Simulation summary

2H-NbS2 in P63/mmc / rev-vdW-DF2 (remark: doubtful: a label or description may not fit the structure that was computed) / ΔE (vs. R3m phase): -0.38 meV/atom
SrNiPdSi in No. 187 / hybrid DFT (HSE06) (remark: doubtful: it includes the strain energy of another functional's geometry) / ΔE (vs. R3m phase): -2.33 meV/atom